Simulation summary

When BaNbO$_2$N (space group #99) is calculated with DFT-r2SCAN, the formation energy per atom is -2.52 eV/atom.

When LiAsF6·3H2O (space group P63mc) is calculated with r2SCAN+rVV10, the formation energy per atom is -1.81 eV/atom.

We ran DFT-r2SCAN on BaSnGe$_3$O$_9$ (space group #188) and found that its formation energy per atom is -2.09 eV/atom.

When SmPdP (space group #194) is calculated with DFT-r2SCAN, the formation energy per atom is -1.40 eV/atom.

When CsNa$_2$Cl$_3$·2H$_2$O (space group #15) is calculated with DFT-r2SCAN, the formation energy per atom is -1.60 eV/atom.

We ran DFT-r2SCAN on KLiO (space group #64) and found that its formation energy per atom is -1.57 eV/atom.

We ran r2SCAN+rVV10 on In2SiF6 (space group Fmmm) and found that its formation energy per atom is -2.78 eV/atom.

We ran r2SCAN+U on Gd2NiO4 (space group I4/mmm) and found that its formation energy per atom is -2.93 eV/atom.

When KAg$_2$NbSe$_4$ (space group #40) is calculated with r2SCAN+rVV10, the formation energy per atom is -0.73 eV/atom.

We ran DFT-r2SCAN on BaCuO2 (space group Cmcm) and found that its formation energy per atom is -1.84 eV/atom.

We ran r2SCAN+rVV10 on KAlTe$_2$ (space group #140) and found that its formation energy per atom is -0.95 eV/atom.

We ran DFT-r2SCAN on GaAlF$_6$ (space group #148) and found that its formation energy per atom is -3.38 eV/atom.

When BaZn2Si2O7 (space group Cmcm) is calculated with DFT-r2SCAN, the formation energy per atom is -2.68 eV/atom.

We ran DFT-r2SCAN on Ta$_3$Se$_4$ (space group #176) and found that its formation energy per atom is -0.84 eV/atom.

We ran r2SCAN+U on YMoO$_3$ (space group #62) and found that its formation energy per atom is -2.96 eV/atom.

We ran DFT-r2SCAN on BaSm2PdO5 (space group P4/mbm) and found that its formation energy per atom is -2.92 eV/atom.

When LaCu$_7$O$_{12}$ (space group #204) is calculated with DFT-r2SCAN, the formation energy per atom is -1.04 eV/atom.

We ran r2SCAN+rVV10 on Ga$_4$BiAs$_3$ (space group #38) and found that its formation energy per atom is -0.27 eV/atom.

We ran DFT-r2SCAN on SrB2S4 (space group P21/c) and found that its formation energy per atom is -1.10 eV/atom.

When TeSe$_2$O$_6$ (space group #146) is calculated with r2SCAN+rVV10, the formation energy per atom is -0.77 eV/atom.

In the lab, Sn2S3 (orthorhombic, Pnma) shows a formation enthalpy of -263.6 kJ/mol, or -0.5464 eV/atom (298 K). We ran r2SCAN+rVV10 on Sn2S3 (space group P21/m) and found that its formation energy per atom is -0.45 eV/atom.

We ran DFT-r2SCAN on Rb2LiAsO4 (space group Cmc21) and found that its formation energy per atom is -1.94 eV/atom.

We ran r2SCAN+U on Ca2FeMgO12Si4 (space group C2) and found that its formation energy per atom is -3.10 eV/atom.

We ran r2SCAN+rVV10 on CdIn$_4$As$_4$Se (space group #160) and found that its formation energy per atom is -0.42 eV/atom.

Experiment gives NaAlO2 (Pna21) a formation enthalpy of -1133 kJ/mol (298 K). We ran DFT-r2SCAN on α-NaAlO2 (space group R-3m) and found that its formation energy per atom is -2.79 eV/atom.

We ran DFT-r2SCAN on Tl$_2$V$_8$O$_{21}$ (space group #12) and found that its formation energy per atom is -2.36 eV/atom.

When Na2MgSiO4 (space group Pc) is calculated with DFT-r2SCAN, the formation energy per atom is -2.67 eV/atom.

We ran r2SCAN+rVV10 on HfS$_2$ (space group #166) and found that its formation energy per atom is -1.80 eV/atom.

When Sn$_2$IF$_3$ (space group #63) is calculated with DFT-r2SCAN, the formation energy per atom is -1.95 eV/atom.

We ran r2SCAN+U on RbAg$_2$FeV$_2$O$_8$ (space group #147) and found that its formation energy per atom is -1.84 eV/atom.

When La2ZrO5 (space group Pnma) is calculated with DFT-r2SCAN, the formation energy per atom is -3.74 eV/atom.

When Zn$_2$NF (space group #33) is calculated with DFT-r2SCAN, the formation energy per atom is -1.01 eV/atom.